Ni3Pd2Se8 (space group C2/m) was studied in DFT-r2SCAN, where its average volume per atom equals 19.0 Å3/atom. Within DFT-r2SCAN, Mg2Ir2Sn (space group C2/c) is found to have a DOS at EF of 0.20 per eV per atom. Within DFT-r2SCAN, La2Ag6Al3 (space group P-62m) is found to have an average Bader volume of La of 23.8 Å3, an average Bader volume of Ag of 24.7 Å3 and an average Bader volume of Al of 14.4 Å3. Within r2SCAN+rVV10, CsInP2S7 (space group C2) is found to have an average Bader volume of Cs of 37.3 Å3, an average Bader volume of In of 15.3 Å3, an average Bader volume of P of 10.2 Å3 and an average Bader volume of S of 30.3 Å3.